DFT results

We ran rev-vdW-DF2 on HfTi2Sn (Pmmm) and found that its formation energy is -0.2 eV per atom.
We ran DFT-PBEsol on awaruite (Ni3Fe) and found that its lowest optical phonon at the zone centre (negative if imaginary) is 210.6 cm⁻¹.
We ran rMS-RPBEl on PdNi2AgIn2 (Cmmm) and found that its density of states within about 0.2 eV of the Fermi level is 0.625 states/eV per atom.
When Tl3In2Cl2Br3 (Cm) (-1.2% biaxial strain in the (001) plane) is calculated with hybrid DFT (HSE06), the theoretical smallest direct gap is 2.508 eV, the energy relative to the unstrained cell is 0.788 meV/atom and the mean in-plane stress, positive in tension is -0.290 GPa.